Computed values

Formula; Symmetry; System; Method; Result
GaAl2As3; P3m1; -; AM05; "calculated widest DOS gap near the Fermi level EF 1.105 eV; calculated ε(lowest unoccupied) − ε(highest occupied) 1.105 eV"
(11-20)-oriented CdHgS2 surface; R3m; t_film = 4.2 Å; GGA-PBEsol; CBM depth below vacuum 4.3 eV